DFT results

[rev-vdW-DF2] orthorhombic Rh2Si [Pnma], (012) slab, outer planes as cut: Si/Rh/Rh/Rh2 at depths of 0.0/0.2/0.3/0.9 Å, axes: 5.5 × 3.9 × 7.4 Å (remark: not checked against measurements): work function Φ = 5.00 eV
[RPBE//rev-vdW-DF2] CH3C(C)C(C)CHCHCC + O → CH2C(C)C(C)CHCHCC + OH reaction with all species adsorbed on Ru(0001): reaction barrier referenced to the separately adsorbed reactants = 1.45 eV
[r²SCAN-D4/SMD//B3LYP-D4 with no outer waters] aqueous half-reaction [SeO2(OH)2] + 2 H⁺ + 2 e⁻ ⇌ [SeO(OH)2] + H2O (remark: the same calculation in ωB97M-V/SMD missed its lab check; the method's mean absolute error on like measurements is 0.26 V): E° vs SHE = 1.12 V
[HSE06] non-defect Si–Si bond near the interface of Si(001) covered by Si4O5N2, 0.1 Å into the amorphous Si4O5N2 from interface 2, total charge +1, reaction: Si-H-Si → Si-Si + H on a nearby anion (remark: one path at one site in one model; an end point may not be fully relaxed; more than one step, with one saddle converged; the products have a lower arrangement; not checked against measurements): reverse activation energy = 1.00 eV
[transition-state theory on r²SCAN+rVV10] hydroxylated monoclinic HfO2(-111), with 2.3 terminal OH and 2.3 bridging OH per nm², reaction O-H* + HfCp(NMe2)3 → O-Hf(NMe2)3* + CpH (first ligand exchange), 1.31 nm² cell (remark: this method missed its lab check on barriers; a higher saddle may lie on the way; a lower path may exist): log₁₀ of the first-order rate constant for reaction from the adsorbed state, in s⁻¹, at 100 °C = 4.7, log₁₀ of the first-order rate constant for reaction from the adsorbed state, in s⁻¹, at 200 °C = 6.4, log₁₀ of the first-order rate constant for reaction from the adsorbed state, in s⁻¹, at 300 °C = 7.5, log₁₀ of the first-order rate constant for reaction from the adsorbed state, in s⁻¹, at 400 °C = 8.3
[LAK on r²SCAN geometries] reduced-density amorphous InGaZnO4 (ρ = 5.53 g cm⁻³), O atom (bonded to 1 In, 1 Ga and 2 Zn; 3.62 Å from the defect) at interstitial H (charge +1; as a hydroxyl; nearest metals In at 2.5 Å, Zn at 2.6 Å, In at 2.6 Å, Zn at 2.7 Å and Ga at 2.9 Å) (remark: such values missed their lab check; a learned potential made the glass; includes a lasting rearrangement of the glass): ¹⁷O C_Q = -2.62 MHz
[PBE0-D3(BJ)] gas-phase reaction [SrH2]2 → 2 SrH2 (remark: not checked against measurements): dissociation enthalpy at 298 K = 237.9 kJ mol⁻¹, entropy of reaction at 298 K and 1 bar = 156 J/(mol K)
[PBEsol on HSE06 geometries] alpha-Al2O3, V_Al-Si_Al pair, charge 0, spin 1, about C1 symmetry, nucleus: Al with 6 O at 1.80 to 2.07 Å, 1.94 Å from the atom with the most spin, mean of 2 alike: ²⁷Al C_Q = 1.76 MHz, net spin within the atom's Voronoi cell = -0.004 electrons
[RPBE//rev-vdW-DF2] reaction Rh(EtCp)(CO)2* + H* → Rh(CO)2* + EtCpH* on Rh(111), EtCpH: 1-ethylcyclopentadiene (remark: the path may rise further; only an estimate, as no saddle converged): reaction barrier referenced to the separately adsorbed reactants = 1.62 eV
[r²SCAN+rVV10//rev-vdW-DF2] CH2C(O)CHC(CH)O + O → CH2C(O)CHC(C)O + OH reaction with all species adsorbed on Mo(111) (remark: the same calculation in rev-vdW-DF2 missed its lab check): reaction barrier referenced to the separately adsorbed reactants = 1.07 eV
[HSE06] incorporated water (one molecule, as H2O or two hydroxyls) in amorphous In-Ga-Zn-O with [In]:[Ga]:[Zn] = 1:2:1, at a site beside a void where it rests at charge 0 as two hydroxyls, with O bonded to Ga at 1.92 Å, Ga at 2.03 Å, and O bonded to Ga at 1.92 Å, Ga at 2.03 Å, Fermi level at the conduction band minimum, against water vapour (remark: a learned potential made the glass; not checked against measurements, and a related check on crystals missed; without dispersion; one site in one model; includes a lasting rearrangement of the glass): defect formation energy, q = 0 = -0.90 eV
[rev-vdW-DF2//r²SCAN+rVV10] SiMe3(NEt2) adsorbed on bare monoclinic WO3(001), coverage 0.92 per nm², intact (remark: not checked against measurements; the gap nearly closes, so it's sensitive to the cell and method; at best metastable, as a reacted form is lower in r2SCAN+rVV10): electronic adsorption energy ΔE_ads, exothermic negative = -0.96 eV
[r2SCAN] amorphous indium gallium zinc oxide with an atomic ratio of In:Ga:Zn = 1:1:2, Ga atom (bonded to 4 O at 1.81 to 1.94 Å), sample 6, generated by quenching, no defect introduced (remark: such values missed their lab check; a learned potential made the glass; the sign means little, as η is near 1): NQCC C_Q for Ga-71 = 20.6 MHz, η_Q = 0.93
[ωB97M-V//ωB97X-D3(BJ)] reaction PtO(g) → Pt(g) + O(g) (remark: not checked against measurements; unsure, as CCSD(T) disagrees; includes a large, rough spin-orbit shift; a ground state's spin is unsure): ΔE_diss(0 K) = 3.67 eV
[r²SCAN-D4//PBE0-D3(BJ)] gas-phase reaction Be(OiPr)2 → BeH(OiPr) + Me2CO (remark: not checked against measurements; the saddle lies below the separated products): ΔH‡ (298 K), one step = 149.7 kJ mol⁻¹
[r²SCAN+rVV10//PBE0-D3(BJ)] the gas-phase reaction SiH3CH2CHCH2 → CH2CHCH2 + SiH3: enthalpy of reaction at 298 K = 265.0 kJ mol⁻¹
[r²SCAN with half a core hole] amorphous indium gallium zinc oxide with an atomic ratio of In:Ga:Zn = 3:1:1, O atom (of a hydroxyl; neighbours Ga at 1.94 Å (which has 4 O), Zn at 2.06 Å (4 O); H at 0.972 Å; 0.97 Å from the defect) at interstitial H (charge +1; as a hydroxyl; nearest metals Ga at 2.4 Å, Zn at 2.7 Å, Zn at 2.8 Å, Zn at 2.9 Å and Ga at 3.0 Å) (remark: such values missed their lab check; a learned potential made the glass): O K-edge XAS onset shift vs. the same atom in the defect-free structure = 2.02 eV, O K-edge XANES centroid shift (same atom, with defect minus without) = 1.40 eV
[harmonic transition-state theory on rev-vdW-DF2] the reaction N2H4* → NH2NH* + H* on Hf/N-terminated HfN(100) (remark: this method missed its lab check on barriers; the program warned about an electronic state; the barrier may be too low, as DFT didn't follow the whole path): lg(k_fwd/s⁻¹) at 200 °C = 7.0, lg(k_fwd/s⁻¹) at 300 °C = 8.0, lg(k_fwd/s⁻¹) at 400 °C = 8.7, log10 of the reverse rate coefficient in s⁻¹ per surface site at 300 °C, for unit coverages of the reacting species = -0.5
[PBEsol ΔSCF on HSE06 geometries] amorphous ZrO2 on amorphous Al2O3, O atom (bonded to 4 Zr at 2.10 to 2.43 Å; 1.1 Å into the amorphous ZrO2 from the interface) in a stack (remark: atoms' shifts narrowly missed their lab check; one small model of the interface): ΔE_B(O 1s) referenced to the average line position inside the a-ZrO2 layer = 0.54 eV, initial-state shift ΔE_B of the O 1s level relative to its mean in the interior of the amorphous ZrO2 = 0.39 eV, O 1s final-state shift vs. the mean BE inside the a-ZrO2 layer = 0.15 eV
[r²SCAN with HSE06 band edges] zinc-blende CdS, point defect N_S (remark: a charge may not be stable; this method missed its lab check): charge-state transition level (+3/+2) referenced to the VBM = 0.18 eV, charge-state transition level (+3/+2) under the CBM = 1.92 eV
[ωB97M-V//ωB97X-D3(BJ)] gaseous GeMeI2, name: diiodo(methyl)germanium (remark: not checked against measurements; probably a little low, as the bonds to iodine come out too short): vertical first electron affinity = 2.23 eV, VDE (anion) = 3.55 eV
[ωB97M-V//ωB97X-D3(BJ)] gaseous InMe2(dmp), name: (3-dimethylaminopropyl)dimethylindium (DADI) (remark: the ion is at best metastable): indium 5p content of the orbital containing the added electron in the rearranged negative ion = 58 %, indium 5s content of the orbital containing the added electron in the rearranged negative ion = 17 %, carbon 2p content of the orbital containing the added electron in the rearranged negative ion = 10 %, hydrogen 1s content of the orbital containing the added electron in the rearranged negative ion = 5 %, fraction of the rearranged anion's excess-electron orbital lying outside the occupied free-atom shells = 6 %, square root of the mean-square radius of the rearranged anion's excess-electron orbital = 2.3 Å
[HSE06 on r²SCAN geometries] non-crystalline In-Zn oxide of metal composition In:Zn = 1:3, O atom (bonded to 1 In and 3 Zn; 3.15 Å from the defect) at an O vacancy holding one H (charge +1; as H on metal; the missing O was bonded to 1 In and 3 Zn; nearest metals Zn at 1.9 Å, Zn at 1.9 Å, Zn at 2.5 Å, In at 2.7 Å and In at 3.3 Å) (remark: such values missed their lab check; a learned potential made the glass; the structure isn't a minimum in HSE06): ¹⁷O C_Q = -3.17 MHz
[LDA] wurtzite-phase GaN in which phosphorus occupies 4.17% of the anion positions, relaxed lattice, Ga48P2N46 simulation cell, single ferroelectric domain (remark: the same calculation in r2SCAN+rVV10 missed its lab check): piezo coefficient d33 = 2.7 pm/V, piezo coefficient d31 = -1.4 pm/V, piezo coefficient d15 = -3.2 pm/V, d33,f with in-plane substrate clamping, along c = 1.99 pm/V
[r2SCAN] 4H-SiC [P63mc], O on C's site next to P on C's site, 4H polytype, charge +1, on the C site with 4 Si at 1.89 Å: atoms-in-molecules (AIM) charge of one silicon atom 1.8 Å from the defect's center = 1.87 e, average partial charge from Bader analysis of 2 silicon atoms 2.3 Å away from the defect center = 2.85 e, average partial charge from Bader analysis of 2 carbon atoms 2.5 Å away from the defect center = -2.75 e, average partial charge from Bader analysis of 2 silicon atoms 2.5 Å away from the defect center = 2.67 e, atoms-in-molecules (AIM) charge of one silicon atom 3.0 Å from the defect's center = 2.75 e, atoms-in-molecules (AIM) charge of one carbon atom 3.0 Å from the defect's center = -2.73 e
[r²SCAN+rVV10] silicon (100) surface in the 2×1 reconstruction with one fluorine atom at each end of every dimer, etch step (*Si)2(*SiF)SiF + HF(g) → (*Si)(*SiF)SiF2 + *SiH (HF breaking the Si-Si back bond; biaxially strained by +2%), 1.23 nm² surface cell (remark: its k-points omit Γ, so the gap may be too wide): highest occupied level of the slab relative to the vacuum level before reaction = -6.90 eV, E_LUMO − E_vac of the slab before reaction = -5.51 eV
[LC-ωPBE-D3(BJ)/SMD//B3LYP-D4] the aqueous cleavage of the Si-Br bond of SiH2(SiH3)-Br (a cluster model of silicon after a halogen's etch) by water, 3 further explicit waters, in pure water, associative path (remark: this method missed its lab check; no saddle was found, so a constrained structure stands in for it): relative Gibbs energy of TS1 (Si-O formation, 25 °C, separated reactants taken as zero) = 24.5 kJ mol⁻¹
[HISS] wurtzite GaN, point defect Re_Ga, M_tot = 1 μ_B at q = +1, M_tot = 0 μ_B at q = 0 (remark: such values missed their lab check): vertical luminescence energy for conduction-band electron capture, initial defect charge +1 = 0.30 eV, E_opt (vertical), electron photoionization to the conduction band from charge 0 = 1.44 eV, E_em^vert (h⁺ capture, initial q = 0) = 2.62 eV, vertical absorption energy for exciting a valence band electron to the defect at charge +1 = 3.76 eV
[ωB97M-V//ωB97X-D3(BJ)] removal of one neutral chlorine atom from AlFCl2⁺ in vacuum to leave AlFCl⁺ (remark: not checked against measurements): dissociation energy (T = 0 K) = 1.49 eV
[LDA] perovskite SrTiO3 supercell of 4 formula units with 1 Ti replaced by Mg and another 2 by Nb, minimum-energy configuration among those sampled, fully optimized, P1 symmetry, a ≤ b ≤ c in pseudocubic notation (remark: not checked against measurements; functionals disagree on how polar it is; omits the quantum motion that keeps real SrTiO3 non-polar; includes local shifts around the defects): average polar shift of Ti in the a direction = 0.001 Å, average Ti polar off-centering along b = 0.038 Å, average Ti polar off-centering along c = 0.023 Å
[ωB97M-V//ωB97X-D3(BJ)] gaseous ZrHF⁺, cation of: fluorohydridozirconium: 2S+1 (ground state) = 2
[PBEsol] alpha-Fe, point defect Be_Fe: local moment of the impurity atom = 0.0 μB, change in total magnetic moment due to the defect = -3.0 μB